Formula  Space group  System  Method  Nitrogen-14 hyperfine interaction tensor eigenvalue closest to zero [MHz]  ¹⁴N principal hyperfine coupling constant (middle by magnitude) [MHz]  ¹⁴N HFC tensor principal value of greatest magnitude [MHz]  Core-polarization correction to the ¹⁴N Fermi-contact hyperfine coupling [MHz]
wurtzite GaN  P63mc  Be on Ga's site next to Zn on Ga's site, charge -1, spin 1/2, about C1 symmetry, nucleus: N with 1 Be at 1.81 Å, 2 Ga at 1.95 to 1.96 Å and 1 Zn at 2.30 Å, with the most spin  HSE06  -9.98  -10.4  85.8  -32.6